Calculated properties

When rhombohedral ordered GaTe0.5Se0.25S0.25 [R3m] is calculated with r²SCAN+rVV10, the energy of formation is -0.53 eV/atom.

We ran SevenNet-l3i5 (machine-learned potential) on rhombohedral tin rhodium fluoride (SnRhF6) [R-3] and found that its energy of formation is -1.98 eV/atom.

We ran r²SCAN+rVV10 on rhombohedral ordered In0.5Ga0.5S0.5Te0.5 [R3m] (remark: doubtful: it includes the strain energy of another functional's geometry) and found that its energy of formation is -0.56 eV/atom.

We ran r²SCAN on monoclinic CaNb2O6 (calcium metaniobate) [C2/m] and found that its energy of formation is -3.17 eV/atom. Experimentally, CaNb2O6 (Pbcn) has a formation enthalpy of -2675.2 kJ/mol, or -3.0807 eV/atom (298 K).

We ran BEEF-vdW on rhombohedral silver titanium fluoride (Ag3TiF7) [R3m] (remark: doubtful: it includes the strain energy of another functional's geometry) and found that its energy of formation is -2.16 eV/atom.

We ran PBEsol on tetragonal CeTeF [P4/nmm] and found that its energy of formation is -2.46 eV/atom.

We ran r²SCAN on rhombohedral HgIn4As4Se [R3m] and found that its energy of formation is -0.37 eV/atom.

We ran r²SCAN on Ta2InSe2S2 [Cm] and found that its energy of formation is -0.97 eV/atom.